PBEsol run on Fr2NbBr6 in No. 225 finished: bulk modulus = 11 GPa
PBEsol run on CsMgInAs2 in C2/m finished: computed widest gap near the Fermi level = 0.691 eV, computed gap between filled and empty levels = 0.691 eV
PBEsol run on Hf3Zr2VN6 in No. 99, neutral vanadium vacancy, supercell size: 48 atoms (remark: not the ground state) finished: density of states within about 0.4 eV of the Fermi level = 0.340 states/eV per atom, spin polarisation near the Fermi level = 13.69 %, net spin moment of the cell = 3.804 μB, largest spin moment on one atom = 1.141 μB
r2SCAN run on (001) Nb5GaSn2 surface in No. 15, film 11.5 angstroms in thickness finished: surface energy = 1.90 J/m2